First-principles data

When a (1 0 0)-oriented surface of Pt5Cu2Ga (Pbam, orthorhombic) (slab thickness = 10.7 Å) is calculated with HISS, the work function is 4.93 eV.
When YAgS2 (C2/m, monoclinic) is calculated with PBEsol (remark: without LO-TO splitting), the highest zone-center phonon is 316 cm-1.
When a nanosheet of ScSCl (Pmmn, orthorhombic) (1-layer) is calculated with r2SCAN+D3(BJ), the ionization potential is 7.03 eV.
When ZrInN2 (P4/nmm, tetragonal) is calculated with HSE06, the theoretical band gap is 0.00 eV.
When Mn2Zn5Ga (Pbam, orthorhombic) is calculated with HSE06, the density of states within about 0.4 eV of the Fermi level is 0.301 states/eV per atom, the spin polarisation near the Fermi level is -34.37 % and the largest spin moment on one atom is 3.792 μB.
When a (1 0 0)-oriented surface of sodium chromate(VI) (I-42m, tetragonal) (slab thickness = 13.8 Å) is calculated with HSE06, the mean distance to the nearest neighbour is 1.806 Å, the distance between the film's outermost nuclei is 12.71 Å and the shortest distance between two atoms is 1.616 Å.
When HfTa4Nb5 (P4/mmm, tetragonal) is calculated with HISS, the theoretical band gap is 0.00 eV.
We ran PBEsol on RbTlZn2Sb2 (P-3m1) and found that its theoretical smallest direct gap is 0.301 eV.
When a neutral missing nitrogen atom (site 5 of 6) in Cr3HfTi2N6 (P3m1, trigonal) (48-atom cell, chemical potentials of the pure elements) is calculated with PET-OMat-S (machine-learned potential), the formation energy is 2.61 eV.
When neutral oxygen at an interstitial site in TiSi2NbC4 (P3m1, trigonal) (supercell size: 32 atoms) is calculated with MS0, the density of states within about 0.4 eV of the Fermi level is 0.165 states/eV per atom.
We ran PBEsol on Ba2RuFeO6 (Fm-3m, cubic) (remark: not the ground state) and found that its lattice constant a is 7.938 Å.
When a (001)-oriented slab of RhPtPd4 (slab thickness of about 13 Å, indexed in the ordered cell, Pd atoms nearest the surface replaced with Ni) is calculated with HSE06 (remark: doubtful), the work function is 4.55 eV.